First-principles data

We ran HSE12 on Sn2S in P63/mmc, #194 and found that its theoretical energy band gap is 0.00 eV. When Sr4SbTe2Cl in I4/mmm, #139 (-1.2% biaxial strain in the (100) plane) is calculated with r²SCAN50, the theoretical energy band gap is 3.68 eV. We ran DFT (LDA) on Nb2MoAl in P42/mmc, #131 and found that its theoretical energy band gap is 0.00 eV. When LuRhF6 in R-3, #148 is calculated with N12, the theoretical energy band gap is 2.00 eV.